Simulation summary

compound; symmetry; theory; remark; energy of formation [eV per atom]
PtRh2Ir; R-3m, no. 166; SevenNet-0 (machine-learned potential); -; -0.02
AuKRbBr4; Pmmm, no. 47; PET-OMAD-S (machine-learned potential); -; -1.17
Al3In2PdY3; P-62m, no. 189; HSE06; doubtful: it includes the strain energy of another functional's geometry; -0.77
AlIn6N7; R3m, no. 160; vdW-DF-cx; doubtful: it includes the strain energy of another functional's geometry; -0.32